crystal & symmetry & experimental value & method & result \\
\hline
Zr2VFe3 & P63/mmc & - & r2SCAN & D_calc 7.22 g/cm3; energy relative to the most stable decomposition products 15 meV per atom; cohesive energy of the solid 5.15 eV per atom; density of states at the Fermi level 0.70 per eV per atom \\
TaRbO3 & R3m, no. 160 & - & r2SCAN & D_calc 7.87 g/cm3; energy relative to the most stable decomposition products 21 meV per atom; cohesive energy of the solid 6.28 eV per atom \\
VNaO2 & R-3m, no. 166 & - & r2SCAN+U & D_calc 4.21 g/cm3; energy relative to the most stable decomposition products -68 meV per atom \\
SnBrF & Pnma, no. 62 & - & vdW-DF-cx & D_calc 5.07 g/cm3 \\
Ca3Co3Fe2O12 & I41/acd & - & r2SCAN+U & D_calc 4.39 g/cm3; energy relative to the most stable decomposition products 80 meV per atom \\
PtNaAs & Cmcm, no. 63 & - & r2SCAN & D_calc 8.34 g/cm3; cohesive energy of the solid 3.78 eV per atom; density of states at the Fermi level 0.25 per eV per atom \\
ScSi & Pm-3m, no. 221 & ScSi (CrB type, Cmcm): density 3.36 g/cm³ & PBE & D_calc 3.31 g/cm3; energy relative to the most stable decomposition products 429 meV per atom; cohesive energy of the solid 4.75 eV per atom; density of states at the Fermi level 1.22 per eV per atom \\
Sn3Br2Cl4 & Amm2 & - & optB86b-vdW & D_calc 4.40 g/cm3; energy relative to the most stable decomposition products 34 meV per atom \\